compound & symmetry & system & functional & remark & result \\
\hline
tetragonal GaIn$_{2}$NAs$_{2}$ & I$\bar{4}$m2 & - & PBE+D3(BJ) & - & volume 21.9 Å³ per atom \\
Sn5Ge4Si & R3m & - & GFN1-xTB (tight binding) & without LO-TO splitting & highest zone-center phonon frequency 358 cm⁻¹ \\
orthorhombic VGeO$_{4}$ & Cmmm & - & DFT (PBE) & - & formation energy -1.95 eV per atom \\
GaTe & - & sheet & r2SCAN meta-GGA & - & mean electron effective mass 0.27 electron masses \\
orthorhombic ordered Sn$_{0.5}$Ge$_{0.25}$Si$_{0.25}$O$_{2}$ & Cmmm & biaxially strained by -0.5% in the (010) plane & rigid-ion Morse (force field) & - & volume 10.3 Å³ per atom \\
hexagonal Mg-Ir compound Mg$_{3}$Ir & P6$_{3}$/mmc & - & DFT (PBE) & - & density of states within about 0.2 eV of the Fermi level 0.314 states/eV per atom \\
tetragonal Sr$_{2}$MnSbO$_{6}$ & I4/mmm & - & r2SCAN meta-GGA & - & largest spin moment on one atom 3.700 μB \\
tetragonal Cu-Fe-Pt-Ni compound CuFePt$_{3}$Ni$_{3}$ & P$\bar{4}$m2 & - & DFT (PBE) & - & volume 13.1 Å³ per atom \\
rhombohedral zirconium aluminum carbide (Zr$_{5}$Al$_{2}$C$_{3}$) & R$\bar{3}$m & - & optB88-vdW & - & density of states within about 0.2 eV of the Fermi level 0.309 states/eV per atom \\
trigonal Hf$_{3}$S$_{4}$Se$_{2}$ & P$\bar{3}$m1 & shear strain of +1.5% between the [0001] and [1$\bar{1}$00] directions & PBE+D3(BJ) & - & energy relative to the unstrained cell 0.212 meV/atom; shear stress 0.208 GPa \\
tetragonal In$_{2}$SbBi & P4mm & biaxially strained by +2.25% in the (001) plane & PBE+D3 & doubtful & density of states within about 0.4 eV of the Fermi level 0.354 states/eV per atom \\
orthorhombic ordered SrHf$_{0.5}$Zr$_{0.5}$O$_{3}$ & Amm2 & - & SevenNet-0 (machine-learned potential) & - & formation energy -3.31 eV per atom \\
rhombohedral Co-Pd-Mn compound Co$_{2}$Pd$_{2}$Mn & R3m & - & PET-OMat-S (machine-learned potential) & - & bulk modulus 145 GPa \\
LaScBr4Cl2 & Pm & -0.75% uniaxial strain along [001] & HSEsol & doubtful: the cell may not be fully relaxed & theoretical band gap 3.55 eV \\
tetragonal Mn-Fe-Pt compound MnFePt$_{6}$ & P4/mmm & - & DFT (PBE) & - & density of states within about 0.2 eV of the Fermi level 0.847 states/eV per atom; spin polarisation near the Fermi level 1.00 %; largest spin moment on one atom 3.821 μB \\
orthorhombic lanthanum manganese cobalt silicide (La$_{4}$Mn$_{3}$CoSi$_{4}$) & Pmm2 & - & MACE-MPA-0 (machine-learned potential) & without LO-TO splitting & highest zone-center phonon frequency 302 cm⁻¹ \\